Calculated properties

P63/mmc Nb4AlC3(0001) on P63mc AlN(0001)A | r2SCAN+rVV10 with HSE06 band edges (remark: this method failed a lab check: a barrier's change between two metals on one substrate) | Ec − EF at the interface: 2.52 eV | EF − Ev at the interface: 3.12 eV